Calculations on Heusler AlMnRh2 with SOGGA yield a calculated E_g of 0.0 eV.
With PBEsol+D3(BJ), we obtain for monoclinic MgS2Te2Zn3 in No. 6 a calculated E_g of 0.6 eV.
Calculations on the (110) surface plane of cubic MnRhTe in No. 216 (slab thickness = 4.3 Å) with WC yield a calculated E_g of 0.0 eV.
With DFT-PBEsol, we obtain for triclinic Ge5O24SiZn12 in No. 1 a calculated E_g of 2.2 eV.
Calculations on the (001) surface plane of tetragonal Ge2NbSc2Ta in No. 115 (slab thickness = 14.7 Å) with DFT-r2SCAN yield a calculated E_g of 0.0 eV.
With EV93, we obtain for rhombohedral O12SeW3 in No. 148 a calculated E_g of 2.1 eV.
Calculations on monoclinic potassium tetraiodoaurate(III) in No. 14 with HISS yield a calculated E_g of 1.4 eV.
Calculations on the (11-20) surface plane of rhombohedral CaSn2 in No. 166 (slab thickness = 8.8 Å) with DFT (LDA) yield a calculated E_g of 0.0 eV.
Calculations on a thin film exposing the (001) face of Ag4Se5Sn (thickness ≈ 8 Å, Ti substituted for the outermost Sn) with DFT-r2SCAN yield a calculated E_g of 0.0 eV.
Calculations on the (010) surface plane of orthorhombic Al5Co2NiRu2 in No. 38 (slab thickness = 6.1 Å) with DFT-HSE06 yield a calculated E_g of 0.0 eV.
With DFT-HSE06, we obtain for the (101) surface plane of tetragonal Cl4Cu2Zn in No. 121 (slab thickness = 9.5 Å) a calculated E_g of 3.5 eV.
With HISS+SOC, we obtain for the (101) surface plane of tetragonal O4Sr5 in No. 87 (slab thickness = 8.8 Å) a calculated E_g of 0.0 eV.
Calculations on orthorhombic BaEu2NiO5 in No. 71 with DFT-HSE06 (remark: doubtful) yield a calculated E_g of 0.9 eV.
Calculations on the (010) surface of In2GaP2As in Cm (4.1 Å film) with HSE03 yield a calculated E_g of 2.2 eV.
With HISS, we obtain for orthorhombic strontium dioxide in No. 71 a calculated E_g of 5.3 eV.
With DFT-HSE06, we obtain for the (110) surface plane of monoclinic niobium diphosphide in No. 12 (slab thickness = 12.0 Å) a calculated E_g of 0.0 eV.
Calculations on the (010) surface plane of orthorhombic CdPb3SeTe3 in No. 38 (slab thickness = 13.2 Å) with DFT-HSE06 (remark: doubtful: the cell's symmetry or starting geometry may have kept it from a lower structure) yield a calculated E_g of 0.6 eV.
With DFT-HSE06, we obtain for tetragonal FeMn3Ni4 in No. 139 a calculated E_g of 0.0 eV.
With DFT-r2SCAN, we obtain for Cs2AuCuSe2 in C2/m a calculated E_g of 1.7 eV.
With DFT-r2SCAN, we obtain for the (100) surface plane of orthorhombic IrLaZn in No. 62 (slab thickness = 10.6 Å) a calculated E_g of 0.0 eV.
Calculations on orthorhombic Ba2HgP2 in No. 36 with M06-SX yield a calculated E_g of 1.0 eV.
Calculations on the (010) surface plane of rhombohedral ClHNiO in No. 160 (slab thickness = 4.9 Å) with DFT-HSE06 yield a calculated E_g of 3.5 eV.
With DFT-HSE06, we obtain for the (100) surface of MgCd2S2Se in Imm2 (4.1 Å film) a calculated E_g of 3.3 eV.
With DFT-HSE06, we obtain for Sc3Pt2Ga3 in P-62m a calculated E_g of 0.0 eV.